Relaxed structures from a DFT study of these cases:
- C on O's site with added H near the interface of amorphous SiO2 on amorphous InGaZnO4
- C on O's site near the interface of amorphous SiO2 on amorphous InGaZnO4

They can include metastable forms and reference structures, such as a clean host or a free molecule. Learned potentials proposed many of the starting structures, and made any amorphous part.

A periodic cell (CGa20HIn20O149Si35Zn20, net moment 1 μB), relaxed in r2SCAN:
246
Lattice="11 0 0 0 11 0 0 0 26.3236" pbc="T T T"
O 4.847 10.195 -0.001
O 7.536 9.588 0.242
Si 9.233 9.884 0.224
O 6.806 1.712 0.305
O 4.781 3.548 0.444
Zn 0.632 5.65 0.439
O 1.707 7.378 0.574
Zn 8.848 2.068 0.682
O 2.199 2.454 0.67
O 9.769 5.981 0.737
Ga 6.372 0.007 0.767
O 9.412 0.32 0.841
O 2.179 10.386 0.786
In 5.56 5.481 0.856
O 10.07 8.812 1.122
Ga 0.932 8.619 1.928
Zn 2.839 3.841 1.997
In 8.899 7.281 2.061
In 1.882 0.956 2.174
O 8.944 3.31 2.159
O 1.004 4.686 2.188
C 6.889 6.411 2.335
H 6.314 7.334 2.501
O 6.029 10.712 2.511
O 4.108 5.27 2.576
Ga 10.618 3.584 2.833
Zn 4.57 9.355 2.803
O 2.657 8.42 2.883
O 5.932 2.8 3.135
O 10.895 7.388 3.123
O 0.7 10.193 3.108
O 0.332 1.94 3.183
O 3.467 10.904 3.337
O 3.065 2.508 3.452
Zn 7.802 2.524 3.48
O 6.799 5.66 3.623
Ga 5.332 4.423 3.71
Zn 3.616 6.898 3.671
O 8.226 8.653 3.714
Zn 0.768 5.831 3.942
Zn 7.407 10.325 3.914
In 5.002 1.163 4.022
Ga 2.181 9.842 4.184
O 8.507 0.895 4.284
O 5.077 8.134 4.278
O 10.328 4.478 4.495
In 10.603 0.618 4.644
O 2.378 6.135 4.945
Zn 6.823 7.544 4.915
In 9.933 8.207 4.856
Ga 2.542 2.213 5.203
O 6.085 10.839 5.292
O 1.719 0.57 5.379
O 4.764 4.64 5.436
In 8.395 4.919 5.399
O 7.243 3.21 5.526
O 8.479 6.905 5.714
O 2.649 9.016 5.727
O 10.652 9.855 5.79
O 4.255 1.923 5.913
Zn 4.943 9.287 5.997
O 0.143 6.985 6.132
O 10.109 1.867 6.323
O 1.854 3.576 6.291
Ga 3.144 5.005 6.3
In 7.93 1.288 6.39
Zn 10.863 3.657 6.375
Ga 1.861 7.537 6.519
Ga 5.61 3.538 6.734
O 6.192 7.971 6.963
O 9.446 4.798 7.303
In 1.962 10.499 7.264
O 2.992 6.412 7.451
O 8.182 10.516 7.454
O 6.131 1.851 7.598
O 6.593 4.929 7.649
Ga 10.053 6.598 7.605
O 4.207 10.156 7.602
Ga 4.498 0.975 7.662
Zn 10.039 9.831 7.651
O 3.998 3.932 7.891
Ga 7.492 8.869 7.898
O 2.728 1.29 8.171
O 9.188 8.107 8.218
O 1.522 8.617 8.178
Zn 10.346 1.663 8.37
Ga 2.379 3.056 8.441
Zn 5.673 6.621 8.379
O 0.303 0.004 8.498
O 8.478 2.25 8.453
Ga 7.946 4.057 8.623
O 0.538 3.253 8.754
O 0.376 6.136 8.849
Ga 6.799 1.496 9.414
In 2.289 6.987 9.416
O 4.351 7.642 9.494
O 6.838 9.122 9.613
O 5.017 0.742 9.677
Ga 10.77 4.645 9.72
Zn 4.822 4.128 9.84
In 4.747 9.629 9.751
O 6.608 3.325 9.93
O 8.937 4.923 9.942
Zn 0.908 9.667 10.001
O 3.112 3.055 10.234
O 6.284 6.128 10.434
O 3.479 5.571 10.589
O 2.828 10.137 10.738
O 7.658 0.729 10.852
In 8.344 9.672 10.922
O 10.301 10.349 10.887
In 3.123 1.146 10.966
O 1.371 8.025 11.101
Ga 7.921 5.864 11.238
Ga 4.774 6.75 11.32
O 9.763 2.545 11.433
O 0.529 4.977 11.367
Zn 2.361 4.279 11.536
O 8.969 7.311 11.681
Ga 10.564 0.919 11.846
In 7.729 2.674 11.823
O 1.26 1.628 11.973
O 4.752 8.525 12.029
O 5.694 2.519 12.347
In 0.127 6.928 12.365
O 7.6 4.655 12.597
Zn 10.562 3.852 12.65
In 2.678 8.955 12.718
O 7.576 9.5 12.851
O 3.588 1.111 13.047
O 4.556 5.737 13.079
O 9.916 0.085 13.439
O 2.172 6.88 13.391
Si 5.09 1.54 13.528
O 2.45 4.174 13.466
Ga 5.744 9.209 13.514
Zn 8.509 7.916 13.557
O 5.917 0.142 13.653
O 10.23 5.521 13.67
O 10.403 8.419 13.726
Zn 7.899 0.221 13.768
O 1.364 10.198 13.765
In 5.931 4.223 13.883
Si 3.101 5.637 13.889
In 1.891 2.033 13.994
O 8.2 2.122 14.028
O 10.844 2.703 14.173
Si 10.833 9.918 14.165
O 6.611 7.737 14.357
O 4.052 9.216 14.491
O 5.074 2.533 14.777
Si 9.445 2.573 14.995
Si 9.735 5.479 15.206
O 8.625 6.671 15.407
O 6.341 5.29 15.53
O 3.397 5.659 15.48
O 9.068 4.052 15.554
Si 6.969 6.73 15.59
O 10.397 10.072 15.74
O 2.081 2.022 15.978
Si 4.022 9.683 16.058
O 9.694 1.586 16.249
O 10.997 5.723 16.169
O 5.368 10.561 16.244
O 7.901 10.764 16.432
O 2.725 10.523 16.503
Si 9.501 0.039 16.67
O 4.371 3.721 17.021
Si 3.562 5.094 16.99
O 6.601 7.419 17
Si 2.45 1.006 17.142
O 4.16 8.44 17.072
Si 6.502 0.166 17.194
O 6.301 1.764 17.35
O 2.068 4.912 17.612
Si 0.577 5.53 17.648
Si 5.21 7.478 17.829
Si 4.957 2.517 17.892
O 3.78 1.411 18.003
O 4.422 6.084 17.951
O 1.254 0.939 18.235
O 9.89 10.815 18.217
O 0.64 7.023 18.284
O 10.591 4.597 18.544
O 6.455 10.5 18.666
Si 10.912 0.74 19.085
O 5.38 3.115 19.349
O 5.698 8.03 19.278
O 10.089 2.113 19.355
O 2.676 8.103 19.645
Si 1.211 7.41 19.728
Si 10.368 3.627 19.817
Si 5.918 9.541 19.836
O 3.152 4.086 20.355
O 4.445 9.939 20.409
O 0.286 0.059 20.501
O 0.217 8.439 20.479
Si 4.728 3.882 20.592
O 1.348 6.067 20.605
O 0.697 3.551 20.724
O 9.161 4.199 20.776
O 5.329 5.373 20.835
Si 3.402 8.816 20.915
Si 1.828 4.616 21.087
O 6.915 9.614 21.096
Si 0.655 9.741 21.348
O 2.232 9.593 21.725
O 4.114 7.636 21.802
O 4.944 3.023 21.945
Si 5.096 6.376 22.077
Si 8.855 3.965 22.346
O 6.199 0.814 22.38
O 7.512 3.115 22.546
O 6.572 6.906 22.454
Si 6.84 10.345 22.551
O 2.038 4.739 22.678
Si 6.109 2.347 22.825
O 10.883 9.767 22.751
O 10.156 3.295 23.018
O 8.947 8.001 23.025
O 8.383 10.579 23.011
O 8.619 5.378 23.232
O 4.494 5.508 23.339
Si 7.876 6.857 23.371
Si 9.479 9.488 23.452
O 6.03 9.482 23.627
Si 3.048 4.976 23.896
O 5.719 2.46 24.388
Si 10.715 3.255 24.55
O 0.885 2.153 24.699
O 3.079 3.577 24.715
O 2.555 6.213 24.839
O 7.467 6.942 24.953
O 9.707 9.599 25.033
O 3.122 0.825 25.105
O 0.12 4.736 25.071
O 2.976 8.96 25.101
Si 2.362 2.264 25.381
O 9.358 2.958 25.408
In 6.033 8.502 25.366
In 8.822 5.061 25.581
Si 2.918 7.473 25.794
Si 6.014 2.969 25.892
O 6.94 4.316 25.865
Si 3.236 10.393 25.89
O 4.52 7.225 26.259

A periodic cell (CGa20HIn20O149Si35Zn20, charge +4, net moment 1 μB), relaxed in r2SCAN:
246
Lattice="11 0 0 0 11 0 0 0 26.3236" pbc="T T T"
O 4.732 10.078 0.013
O 6.802 1.585 0.188
O 7.5 9.465 0.157
Si 9.154 9.885 0.193
O 4.702 3.258 0.442
Zn 0.427 5.682 0.507
O 1.697 7.305 0.618
Ga 6.286 10.906 0.614
Zn 8.765 2.018 0.677
O 2.083 2.382 0.703
In 5.172 5.283 0.702
O 2.065 10.239 0.77
O 9.49 5.895 0.933
O 10.191 8.851 0.917
O 9.084 0.187 1.179
Ga 1.152 8.714 1.843
Zn 2.446 3.785 2.005
H 7.166 6.645 2.039
In 9.204 7.456 2.108
In 1.881 0.874 2.154
O 8.889 3.145 2.227
O 0.764 4.705 2.233
O 3.887 5.046 2.41
O 6.226 10.576 2.402
C 6.329 6.26 2.675
Zn 4.771 9.22 2.767
Ga 10.501 3.515 2.949
O 2.935 8.42 2.864
Zn 8.182 10.68 2.907
O 0.084 7.474 3.144
O 0.843 10.144 3.129
O 0.391 1.913 3.221
O 5.872 2.404 3.243
O 5.584 7.23 3.235
O 3.531 10.977 3.204
O 6.505 5.13 3.268
Zn 3.454 6.668 3.418
O 8.467 8.868 3.436
Zn 7.727 2.633 3.623
O 3.098 2.784 3.618
Ga 4.769 3.812 3.615
In 5.291 0.645 4.127
Zn 0.654 5.783 4.071
Ga 2.378 9.855 4.184
O 8.51 0.876 4.375
O 10.233 4.43 4.585
In 10.707 0.613 4.719
Zn 6.9 8.214 4.72
O 5.537 9.591 4.743
O 2.405 6.051 4.904
In 9.985 8.222 4.878
O 8.303 6.938 5.03
Ga 2.719 2.098 5.301
O 1.843 0.468 5.366
O 4.764 4.42 5.372
O 7.347 3.169 5.559
In 8.224 5.041 5.648
O 2.79 8.895 5.685
O 10.761 9.827 5.797
O 4.436 1.573 5.853
O 0.142 6.887 6.07
O 1.95 3.495 6.347
Ga 3.232 4.938 6.294
O 10.282 1.824 6.404
Zn 10.909 3.668 6.402
Zn 4.715 8.913 6.395
In 8.179 1.39 6.531
Ga 1.895 7.44 6.454
Ga 5.7 3.47 6.737
O 6.255 7.88 7.022
O 8.207 10.427 7.214
O 9.514 4.863 7.306
In 1.997 10.423 7.307
O 3.096 6.384 7.397
O 6.75 4.912 7.529
O 6.224 1.761 7.602
Zn 10.074 9.798 7.647
Ga 10.242 6.572 7.712
Ga 4.542 0.924 7.771
O 4.186 10.109 7.774
O 4.121 3.846 7.871
Ga 7.508 8.887 7.936
O 2.741 1.297 8.032
O 9.201 8.044 7.995
O 1.492 8.502 8.029
Ga 2.413 3.043 8.418
Zn 10.458 1.628 8.544
O 8.586 2.276 8.503
Zn 5.766 6.618 8.494
O 0.343 10.92 8.536
Ga 8.001 4.071 8.698
O 0.567 3.246 8.775
O 0.527 6.042 8.876
In 2.356 7.038 9.409
Ga 6.783 1.538 9.487
O 4.385 7.696 9.506
O 6.928 9.241 9.639
O 5.01 0.788 9.713
Ga 10.821 4.599 9.815
O 6.627 3.379 9.891
Zn 4.819 4.101 9.891
O 8.999 5.029 9.925
In 4.807 9.655 9.956
O 3.101 3.063 10.207
Zn 0.906 9.774 10.183
O 6.333 6.191 10.413
O 3.541 5.576 10.561
O 2.839 10.204 10.805
O 7.66 0.789 10.886
O 10.285 10.527 10.902
In 3.113 1.21 11.087
O 1.383 8.073 11.059
In 8.37 9.756 11.086
Ga 7.967 5.93 11.262
O 9.771 2.659 11.432
O 0.571 5.029 11.419
Ga 4.809 6.763 11.359
Zn 2.398 4.316 11.55
O 8.971 7.414 11.674
In 7.744 2.679 11.939
Ga 10.567 1.047 11.959
O 1.268 1.748 12.025
O 4.805 8.585 12.022
O 5.67 2.558 12.306
In 0.163 6.997 12.391
O 7.593 4.703 12.578
Zn 10.565 3.947 12.713
In 2.708 9.012 12.802
O 7.619 9.563 12.992
O 3.584 1.177 13.124
O 4.583 5.795 13.066
O 2.208 6.941 13.363
O 9.895 0.15 13.476
Si 5.109 1.601 13.537
O 2.482 4.237 13.472
O 5.925 0.2 13.644
Zn 8.536 7.939 13.624
Ga 5.768 9.256 13.577
O 10.197 5.62 13.671
O 10.43 8.49 13.708
O 1.359 10.28 13.741
In 5.962 4.3 13.933
Si 3.129 5.699 13.899
Zn 7.88 0.248 14.06
In 1.906 2.135 14.079
O 8.204 2.185 14.072
O 10.838 2.751 14.179
Si 10.838 9.986 14.182
O 6.58 7.722 14.328
O 4.063 9.258 14.507
O 5.14 2.6 14.776
Si 9.456 2.647 15.041
Si 9.742 5.57 15.231
O 8.624 6.762 15.42
O 3.435 5.726 15.475
O 9.09 4.135 15.569
O 6.38 5.327 15.585
Si 6.961 6.789 15.616
O 10.398 10.12 15.75
O 2.051 2.116 16.052
Si 4.014 9.742 16.087
O 0.023 5.826 16.153
O 5.382 10.594 16.24
O 9.714 1.642 16.271
O 7.896 10.854 16.374
O 2.728 10.614 16.48
Si 9.51 0.092 16.688
O 4.357 3.757 17
Si 3.569 5.142 16.993
O 6.573 7.525 16.987
O 4.122 8.501 17.101
Si 6.497 0.214 17.21
Si 2.437 1.067 17.189
O 6.285 1.806 17.378
O 2.07 4.985 17.594
Si 0.577 5.593 17.645
Si 5.19 7.533 17.838
Si 4.946 2.579 17.91
O 4.44 6.121 17.948
O 3.77 1.47 18.043
O 9.857 10.845 18.232
O 1.235 0.943 18.265
O 0.606 7.058 18.332
O 10.586 4.621 18.487
O 6.479 10.514 18.665
Si 10.879 0.776 19.104
O 10.047 2.151 19.328
O 5.369 3.232 19.345
O 5.677 8.057 19.292
O 2.638 8.098 19.698
Si 10.364 3.661 19.763
Si 1.154 7.445 19.784
Si 5.886 9.572 19.831
O 3.157 4.284 20.34
O 4.405 9.982 20.372
O 0.228 0.125 20.539
O 0.177 8.504 20.515
Si 4.721 4.009 20.579
O 0.707 3.558 20.655
O 9.184 4.265 20.742
O 1.237 6.118 20.703
O 5.381 5.469 20.9
Si 3.367 8.874 20.922
Si 1.783 4.657 21.072
O 6.836 9.609 21.132
Si 0.631 9.808 21.366
O 2.211 9.67 21.734
O 4.887 3.123 21.93
O 4.085 7.723 21.861
Si 5.053 6.458 22.124
O 6.154 0.897 22.283
Si 8.834 4.037 22.289
O 7.478 3.21 22.491
Si 6.803 10.444 22.52
O 6.482 7.047 22.636
Si 6.081 2.424 22.74
O 1.972 4.646 22.682
O 10.882 9.826 22.792
O 8.363 10.705 22.895
O 10.097 3.365 23.042
O 8.6 5.457 23.186
O 8.893 8.142 23.239
O 4.414 5.557 23.368
Si 7.876 6.916 23.409
Si 9.449 9.674 23.453
O 6.032 9.712 23.737
Si 2.987 4.931 23.868
O 5.73 2.516 24.325
Si 10.594 3.285 24.577
O 0.797 2.225 24.754
O 3.034 3.559 24.762
O 2.417 6.121 24.851
O 7.459 6.866 25.014
O 9.655 10.065 25.021
O 2.874 8.882 25.062
O 2.998 0.77 25.163
O 10.88 4.793 25.177
In 5.97 8.404 25.226
Si 2.291 2.247 25.393
O 9.238 2.924 25.427
In 8.672 5.064 25.58
Si 2.83 7.393 25.739
Si 5.978 2.857 25.863
Si 3.141 10.301 25.86
O 6.825 4.277 26.052
O 4.447 7.143 26.177

A periodic cell (CGa20HIn20O149Si35Zn20, charge +2, net moment 1 μB), relaxed in r2SCAN:
246
Lattice="11 0 0 0 11 0 0 0 26.3236" pbc="T T T"
O 4.588 2.833 0.056
Si 9.239 9.802 0.072
O 7.555 9.59 0.168
O 9.688 0.291 0.267
O 6.979 1.6 0.308
In 4.815 5.011 0.373
C 4.981 7.349 0.404
Zn 9.035 1.974 0.6
O 1.16 7.724 0.558
Zn 0.191 5.907 0.686
O 3.743 7.817 0.65
Ga 6.339 10.933 0.704
O 9.189 5.952 1.021
O 2.287 2.842 1.054
O 2.95 10.741 1.153
H 5.559 7.443 1.342
O 9.821 8.901 1.306
O 8.905 3.121 2.138
Ga 0.575 8.706 2.169
In 1.971 1.182 2.338
O 0.683 4.907 2.295
In 8.665 7.377 2.261
O 4.23 5.23 2.374
O 5.806 10.67 2.406
Zn 4.112 9.552 2.608
Zn 2.501 4.213 2.656
Ga 10.447 3.644 2.922
O 2.284 8.489 3.031
O 5.86 2.829 3.053
O 0.595 10.423 3.061
O 10.587 7.476 3.299
O 0.358 2.113 3.356
Zn 7.701 2.427 3.436
O 3.028 2.621 3.671
Ga 5.451 4.531 3.651
O 3.33 10.982 3.702
Zn 3.414 7.069 3.805
O 7.883 8.507 3.755
Zn 7.139 10.275 3.836
O 6.911 5.67 3.866
In 4.921 1.276 4.074
O 4.891 8.227 4.145
O 8.4 0.75 4.175
Zn 0.451 5.935 4.212
Ga 1.923 9.944 4.346
O 2.346 5.672 4.51
In 10.476 0.664 4.62
O 10.076 4.487 4.577
Zn 6.538 7.364 4.917
In 9.625 8.271 5.046
O 5.982 10.893 5.274
Ga 2.452 2.183 5.364
O 4.713 4.619 5.366
O 1.549 0.601 5.538
O 7.112 3.061 5.492
In 8.126 4.903 5.511
O 10.71 9.814 5.697
O 2.539 8.998 5.78
Zn 4.808 9.323 5.923
O 4.192 1.939 6.02
O 8.402 6.912 5.961
O 0.092 6.941 6.065
Ga 3.056 4.997 6.163
O 9.945 1.826 6.304
In 7.796 1.204 6.361
O 1.743 3.58 6.378
Zn 10.727 3.606 6.357
Ga 5.483 3.472 6.699
Ga 1.657 7.666 6.68
O 6.061 7.933 6.88
O 8.188 10.284 7.05
O 9.355 4.723 7.307
O 2.841 6.421 7.271
In 1.939 10.527 7.376
O 6.576 4.872 7.536
O 6.077 1.799 7.643
Ga 9.917 6.536 7.556
Zn 10.012 9.831 7.625
O 4.135 10.147 7.6
Ga 4.447 0.952 7.751
Ga 7.451 8.768 7.797
O 3.936 3.989 7.871
O 2.677 1.317 8.229
O 9.179 8.103 8.233
Zn 5.61 6.557 8.323
O 1.422 8.638 8.265
Zn 10.265 1.663 8.39
Ga 2.309 3.101 8.429
O 0.217 0.006 8.491
O 8.399 2.176 8.457
Ga 7.877 3.994 8.616
O 0.465 3.223 8.778
O 0.325 6.101 8.755
In 2.233 6.922 9.407
O 4.283 7.595 9.395
Ga 6.717 1.49 9.463
O 6.823 9.195 9.488
O 4.95 0.698 9.713
Ga 10.705 4.644 9.695
Zn 4.756 4.091 9.844
In 4.71 9.569 9.765
O 6.543 3.331 9.907
O 8.876 4.921 9.893
Zn 0.829 9.641 10.07
O 3.061 3.051 10.216
O 6.253 6.141 10.363
O 3.426 5.55 10.562
O 2.767 10.111 10.7
O 7.611 0.712 10.852
In 3.043 1.128 10.944
In 8.288 9.658 10.914
O 10.235 10.363 10.875
O 1.34 7.981 11.075
Ga 7.879 5.85 11.207
O 0.482 4.987 11.327
Ga 4.745 6.707 11.29
O 9.723 2.55 11.408
Zn 2.297 4.248 11.525
O 8.932 7.295 11.65
Ga 10.514 0.926 11.858
In 7.709 2.636 11.864
O 4.749 8.512 11.928
O 1.214 1.632 11.955
O 5.656 2.512 12.298
In 0.106 6.917 12.37
Zn 10.53 3.861 12.633
O 7.57 4.643 12.561
In 2.663 8.937 12.693
O 7.571 9.487 12.847
O 3.547 1.092 13.006
O 4.542 5.712 13.014
O 9.875 0.078 13.435
O 2.427 4.16 13.441
O 2.171 6.871 13.35
Si 5.056 1.514 13.469
Zn 8.497 7.892 13.538
Ga 5.743 9.184 13.45
O 5.897 0.126 13.572
O 10.281 5.515 13.701
O 10.387 8.419 13.699
O 1.34 10.199 13.69
Si 3.092 5.622 13.845
Zn 7.864 0.189 13.895
In 5.903 4.193 13.867
In 1.866 2.011 13.996
O 8.179 2.127 14.035
O 10.822 2.692 14.128
Si 10.821 9.917 14.135
O 6.576 7.68 14.279
O 4.056 9.186 14.404
O 5.043 2.492 14.728
Si 9.441 2.588 14.984
Si 9.754 5.494 15.232
O 3.421 5.644 15.423
O 8.619 6.677 15.353
O 6.354 5.252 15.493
Si 6.96 6.703 15.531
O 9.084 4.065 15.552
O 10.435 10.085 15.719
O 1.97 1.962 15.989
Si 4.036 9.652 15.977
O 9.722 1.611 16.237
O 5.383 10.533 16.154
O 7.913 10.82 16.237
O 10.962 5.764 16.257
O 2.739 10.492 16.393
Si 9.512 0.059 16.614
O 4.405 3.686 16.933
Si 3.589 5.052 16.923
O 6.598 7.402 16.932
O 4.165 8.408 16.981
Si 6.524 0.157 17.082
Si 2.421 0.926 17.11
O 6.279 1.734 17.33
O 2.104 4.8 17.53
Si 0.636 5.454 17.681
Si 5.205 7.451 17.759
O 3.749 1.382 17.945
Si 4.925 2.488 17.851
O 4.414 6.059 17.889
O 1.278 0.704 18.241
O 9.803 10.819 18.175
O 0.797 6.886 18.421
O 6.615 10.419 18.509
O 10.692 4.481 18.575
Si 10.927 0.567 19.09
O 5.706 8.01 19.197
O 5.274 3.128 19.306
O 10.301 2.008 19.48
O 2.819 8.22 19.57
Si 6.056 9.511 19.703
Si 1.528 7.263 19.792
Si 10.547 3.54 19.873
O 4.633 10.052 20.297
O 0.181 10.728 20.446
O 2.042 5.921 20.537
Si 4.896 3.838 20.682
O 5.087 5.454 20.731
O 0.509 8.101 20.732
O 0.855 3.608 20.81
O 9.335 4.066 20.846
Si 3.543 8.981 20.813
O 7.119 9.499 20.913
O 3.351 3.607 21.076
Si 2.053 4.519 21.32
Si 0.777 9.567 21.386
O 2.375 9.741 21.639
O 4.25 7.834 21.736
O 5.821 3.238 21.852
Si 5.109 6.496 21.955
O 6.44 0.68 22.186
O 6.669 6.797 22.234
Si 9.163 3.813 22.424
Si 7.044 10.192 22.378
Si 6.624 2.171 22.72
O 8.18 2.586 22.733
O 9.096 7.755 22.825
O 0.061 9.567 22.832
O 2.011 4.928 22.919
O 8.554 10.337 22.966
O 10.558 3.564 23.18
O 8.522 5.147 23.188
Si 7.95 6.688 23.17
O 4.486 5.817 23.34
Si 9.612 9.201 23.397
O 6.164 9.324 23.395
Si 3.032 5.51 24
O 6.06 2.251 24.239
Si 10.925 3.698 24.755
O 7.536 6.827 24.76
O 2.545 6.867 24.762
O 1.284 2.913 25.041
O 9.688 9.096 25.012
O 10.89 5.273 25.224
In 6.174 8.463 25.162
O 3.054 1.197 25.264
O 3.245 4.437 25.257
O 2.619 9.461 25.259
O 9.541 3.203 25.53
In 8.57 5.101 25.597
Si 2.758 2.75 25.815
Si 6.093 2.663 25.772
Si 2.408 7.995 25.888
O 4.997 10.375 25.873
Si 3.389 10.764 25.924
O 6.674 4.198 26.015

A periodic cell (CGa20HIn20O149Si35Zn20, charge +1, net moment 2 μB), relaxed in r2SCAN:
246
Lattice="11 0 0 0 11 0 0 0 26.3236" pbc="T T T"
O 4.79 10.274 0.041
Si 9.329 10.047 0.096
O 7.625 9.868 0.206
O 6.766 1.846 0.374
O 9.692 0.531 0.455
O 4.686 3.673 0.521
Zn 0.523 5.757 0.539
O 1.619 7.471 0.532
Zn 8.857 2.171 0.645
Ga 6.318 0.126 0.745
O 2.177 2.549 0.744
In 5.374 5.67 0.828
O 2.132 10.433 0.828
O 9.603 6.005 0.922
O 10.12 9.043 1.128
C 6.644 7.446 1.401
Ga 1.014 8.798 1.877
Zn 2.934 3.922 2.049
In 8.974 7.531 2.042
In 1.899 1.046 2.212
O 9.018 3.271 2.207
O 1.041 4.773 2.214
H 6.326 8.046 2.261
O 6.058 10.779 2.502
O 4.296 5.4 2.633
Zn 4.569 9.447 2.769
Ga 10.665 3.648 2.885
O 2.712 8.5 2.862
O 10.933 7.514 3.107
O 0.743 10.287 3.142
O 6.003 2.868 3.151
O 0.419 2.039 3.305
O 3.497 10.989 3.346
Zn 7.861 2.516 3.527
O 3.124 2.575 3.47
Zn 3.671 7.003 3.733
O 8.217 8.585 3.677
Ga 5.56 4.536 3.779
O 7.014 5.66 3.939
Zn 7.405 10.309 3.904
In 5.047 1.244 4.027
Zn 0.775 5.932 3.971
O 5.152 8.219 4.244
Ga 2.226 9.916 4.207
O 8.558 0.841 4.271
O 10.345 4.561 4.518
In 10.648 0.654 4.681
O 2.432 6.159 4.921
Zn 6.833 7.422 4.933
In 9.976 8.239 4.88
Ga 2.581 2.25 5.212
O 6.122 10.876 5.272
O 1.771 0.596 5.405
O 4.773 4.61 5.441
In 8.382 4.968 5.433
O 7.295 3.158 5.562
O 2.7 9.037 5.714
O 10.69 9.879 5.803
O 4.289 1.935 5.931
O 8.594 6.998 5.861
Zn 5.007 9.322 5.993
O 0.217 7.004 6.105
O 10.134 1.896 6.331
O 1.877 3.607 6.282
Ga 3.174 5.022 6.292
In 7.959 1.283 6.405
Zn 10.885 3.692 6.368
Ga 1.913 7.569 6.531
Ga 5.63 3.522 6.738
O 6.217 7.956 6.944
O 9.467 4.805 7.298
In 2.008 10.517 7.28
O 3.044 6.432 7.442
O 8.215 10.477 7.38
Ga 10.043 6.636 7.543
O 6.155 1.843 7.624
O 6.626 4.929 7.624
O 4.246 10.168 7.599
Ga 4.522 0.985 7.692
Zn 10.073 9.845 7.68
O 4.021 3.945 7.904
Ga 7.533 8.843 7.887
O 2.753 1.312 8.177
O 1.56 8.639 8.165
O 9.237 8.136 8.283
Zn 10.38 1.69 8.382
Zn 5.669 6.621 8.375
O 0.338 0.028 8.494
O 8.504 2.244 8.46
Ga 2.409 3.077 8.46
Ga 7.963 4.051 8.621
O 0.567 3.283 8.748
O 0.394 6.162 8.787
Ga 6.811 1.501 9.437
In 2.297 6.998 9.41
O 4.361 7.657 9.49
O 6.862 9.139 9.589
O 5.027 0.745 9.696
Ga 10.783 4.693 9.684
In 4.773 9.634 9.774
O 6.629 3.334 9.926
Zn 4.844 4.137 9.865
O 8.949 4.948 9.921
Zn 0.927 9.69 10.019
O 3.135 3.067 10.248
O 6.276 6.121 10.414
O 3.479 5.587 10.58
O 2.842 10.15 10.737
O 7.671 0.724 10.859
In 8.36 9.654 10.934
O 10.303 10.37 10.858
In 3.135 1.158 10.984
O 1.382 8.036 11.086
Ga 7.922 5.874 11.221
O 0.536 5.005 11.337
Ga 4.777 6.758 11.322
O 9.764 2.561 11.409
Zn 2.364 4.297 11.536
O 8.951 7.337 11.66
Ga 10.565 0.937 11.832
In 7.737 2.675 11.84
O 1.265 1.642 11.959
O 4.768 8.538 12.022
O 5.696 2.532 12.336
In 0.137 6.943 12.355
Zn 10.563 3.873 12.621
O 7.6 4.671 12.581
In 2.694 8.965 12.73
O 7.58 9.506 12.856
O 3.592 1.132 13.057
O 4.565 5.752 13.069
O 9.913 0.096 13.41
O 2.184 6.897 13.382
Si 5.099 1.561 13.529
O 2.452 4.197 13.461
Ga 5.752 9.224 13.525
O 5.922 0.16 13.647
O 10.221 5.539 13.642
Zn 8.508 7.915 13.562
O 10.403 8.431 13.689
O 1.362 10.208 13.738
Zn 7.901 0.226 13.785
In 5.947 4.248 13.893
Si 3.111 5.655 13.891
In 1.891 2.059 13.99
O 8.205 2.134 14.014
O 10.845 2.719 14.141
Si 10.831 9.928 14.136
O 6.614 7.757 14.374
O 4.063 9.234 14.492
O 5.091 2.558 14.773
Si 9.454 2.587 14.977
Si 9.745 5.493 15.187
O 8.636 6.688 15.398
O 9.076 4.067 15.533
O 6.353 5.312 15.539
O 3.417 5.675 15.478
Si 6.98 6.752 15.609
O 10.379 10.07 15.703
O 2.09 2.052 15.969
O 0.022 5.731 16.13
Si 4.032 9.709 16.062
O 9.71 1.589 16.218
O 5.372 10.594 16.248
O 7.893 10.791 16.413
O 2.728 10.547 16.483
Si 9.498 0.044 16.641
O 4.386 3.753 17.043
Si 3.578 5.127 17
O 6.623 7.439 17.023
Si 2.455 1.029 17.13
O 4.184 8.473 17.079
Si 6.506 0.195 17.204
O 6.306 1.792 17.361
O 2.079 4.949 17.611
Si 0.576 5.541 17.624
Si 4.96 2.538 17.908
Si 5.229 7.515 17.852
O 3.781 1.432 17.995
O 4.433 6.122 17.958
O 1.251 0.954 18.21
O 9.893 10.803 18.18
O 0.597 7.028 18.273
O 10.579 4.593 18.491
O 6.474 10.533 18.683
Si 10.901 0.744 19.043
O 10.063 2.11 19.293
O 5.708 8.082 19.302
O 5.372 3.109 19.38
O 2.632 8.14 19.603
Si 1.187 7.411 19.711
Si 10.34 3.62 19.758
Si 5.885 9.606 19.858
O 4.381 9.995 20.346
O 3.126 4.009 20.391
O 0.259 0.063 20.458
O 0.192 8.423 20.487
Si 4.71 3.869 20.621
O 1.38 6.06 20.569
O 0.656 3.549 20.681
O 9.13 4.174 20.72
O 5.248 5.389 20.832
Si 3.356 8.863 20.866
Si 1.796 4.593 21.067
O 6.793 9.737 21.185
Si 0.624 9.755 21.315
O 2.198 9.628 21.698
O 4.067 7.692 21.762
O 4.975 3.043 21.988
Si 5.022 6.421 22.05
Si 8.846 3.973 22.296
O 6.503 6.942 22.405
O 7.557 3.046 22.529
O 6.093 0.827 22.723
O 1.96 4.713 22.669
O 10.845 9.819 22.713
Si 6.775 10.363 22.691
Si 6.118 2.414 22.926
O 8.914 8.027 22.855
O 10.176 3.41 23.018
O 8.554 5.399 23.114
O 8.342 10.601 23.073
Si 7.854 6.888 23.236
O 4.405 5.577 23.326
Si 9.448 9.477 23.39
O 6.068 9.394 23.756
Si 2.953 5.06 23.872
O 5.774 2.783 24.471
Si 10.613 3.413 24.582
O 2.391 6.344 24.716
O 0.786 2.332 24.825
O 2.998 3.712 24.788
O 7.545 6.952 24.849
O 9.695 9.423 24.978
O 2.862 9.089 25.081
O 3.038 0.937 25.17
O 10.957 4.914 25.152
Si 2.289 2.388 25.448
O 9.194 3.15 25.358
In 6.151 8.481 25.536
In 8.729 5.249 25.57
Si 2.783 7.573 25.691
Si 3.182 10.477 25.906
Si 5.983 3.138 26.026
O 4.364 7.272 26.141
O 6.899 4.501 26.206
